Calculated properties

crystal; symmetry; system; theory; mean NN distance [Å]; geometric slab thickness excluding atomic radii [Å]; minimum distance between any two atoms [Å]
(010) Fe₃Co₂ surface; No. 69; 3.9 Å film; DFT-PBEsol; 2.351; 1.964; 2.311